First-principles data

* α-Ge, lithium–vacancy defect pair (Liᵢ–V(Ge)): HSE (remark: the atom fills the vacancy; another spin is within 0.1 eV) total spin moment for q = 0 1 Bohr magnetons, total spin moment for q = -1 2 Bohr magnetons
* diamond cubic Si (Fd-3m), In on Si's site next to interstitial Co: HSE total spin moment for q = 0 2 Bohr magnetons
* zircon-type HfSiO₄, titanium–silicon defect pair (Ti(Hf)–Si(Hf)): HSE (remark: another spin is within 0.1 eV) total spin moment for q = -2 0 Bohr magnetons
* bixbyite In2O3 (Ia-3), N on O's site next to interstitial H: HSE (remark: N_O–H_i(+6) is lower with its parts further apart; N_O–H_i(+6) may not be converged; the host may rearrange around N_O–H_i(+6)) total spin moment for q = +6 0 Bohr magnetons
* 4H-SiC (P6₃mc, No. 186), nitrogen–sulfur defect pair (Nᵢ–S(C)): HSE total spin moment for q = +1 0 Bohr magnetons, total spin moment for q = -1 0 Bohr magnetons
* rutile TiO₂, hydrogen–magnesium defect pair (Hᵢ–Mg(Ti)): HSE (remark: sensitive to the host's soft mode; the host may rearrange around Mg_Ti–H_i(+2)) total spin moment for q = +2 1 Bohr magnetons
* cuprite Cu₂O, interstitial hydrogen atom (Hᵢ): HSE (remark: the host may rearrange around H_i(-1)) total spin moment for q = -1 0 Bohr magnetons
* sapphire (Al₂O₃), vacancy–germanium defect pair (V(Al)–Ge(Al)): HSE (remark: Ge_Al–v_Al can rearrange into a lower defect; another spin is within 0.1 eV) total spin moment for q = +1 1 Bohr magnetons, total spin moment for q = 0 2 Bohr magnetons
* β-Ga₂O₃, zinc–magnesium defect pair (Zn(Ga)–Mg(Ga)): HSE total spin moment for q = -1 1 Bohr magnetons, total spin moment for q = -2 0 Bohr magnetons
* InGaZnO₄ (P2/m, No. 10), vacancy–hafnium defect pair (V(Ga)–Hf(In)), ordered alloy: HSE (remark: Hf_In–v_Ga can rearrange into a lower defect) total spin moment for q = -1 1 Bohr magnetons, total spin moment for q = -2 0 Bohr magnetons
* hexagonal GaN, fluorine–arsenic defect pair (Fᵢ–As(N)): HSE (remark: As_N–F_i can rearrange into a lower defect) total spin moment for q = -1 0 Bohr magnetons
* quartz (SiO₂) (P3₂21, No. 154), carbon–carbon defect pair (C(Si)–C(Si)): HSE (remark: the host may rearrange around C_Si–C_Si(-2); some electrons of C_Si–C_Si(-2) may be the host's own) total spin moment for q = -2 0 Bohr magnetons
* polar orthorhombic HfO₂ (Pca2₁, No. 29), titanium–magnesium defect pair (Ti(Hf)–Mg(Hf)): HSE (remark: Mg_Hf–Ti_Hf(-4) may not be converged) total spin moment for q = -4 2 Bohr magnetons
* rutile SnO2 (P42/mnm), vacancy of Sn next to interstitial H: HSE (remark: the host may rearrange around v_Sn–H_i(0); v_Sn–H_i can rearrange into a lower defect) total spin moment for q = 0 1 Bohr magnetons
* 2H-WS2 (P63/mmc), C on S's site next to Ta on W's site: HSE total spin moment for q = -1 0 Bohr magnetons, total spin moment for q = -2 1 Bohr magnetons
* beta-Si₃N₄ (P6₃/m, No. 176), phosphorus at the silicon position (P(Si)): HSE total spin moment for q = +1 0 Bohr magnetons, total spin moment for q = -1 0 Bohr magnetons
* B1 MgO, magnesium monovacancy (V(Mg)): HSE (remark: another spin is within 0.1 eV) total spin moment for q = +2 4 Bohr magnetons
* zinc-blende InP, vacancy–selenium defect pair (V(In)–Se(P)): HSE (remark: Se_P–v_In can rearrange into a lower defect; another spin is within 0.1 eV) total spin moment for q = 0 0 Bohr magnetons
* h-BN, aluminum at the boron position (Al(B)): HSE total spin moment for q = 0 0 Bohr magnetons
* alpha-quartz GeO2 (P3121), Mg on Ge's site: HSE (remark: the host may rearrange around Mg_Ge(+1); another spin is within 0.1 eV) total spin moment for q = +1 3 Bohr magnetons
* monoclinic ZrO₂ (P2₁/c, No. 14), hydrogen–fluorine defect pair (Hᵢ–F(O)): HSE total spin moment for q = +2 0 Bohr magnetons, total spin moment for q = 0 0 Bohr magnetons
* A-La₂O₃, yttrium–fluorine defect pair (Y(La)–F(O)): HSE total spin moment for q = +1 0 Bohr magnetons, total spin moment for q = -1 0 Bohr magnetons
* ordered Hf₀.₅Zr₀.₅O₂ (Pc, No. 7), aluminum at the hafnium position (Al(Hf)), ordered alloy: HSE total spin moment for q = 0 1 Bohr magnetons, total spin moment for q = -1 0 Bohr magnetons
* zinc-blende GaP (F-43m), Cd on Ga's site: HSE total spin moment for q = -1 0 Bohr magnetons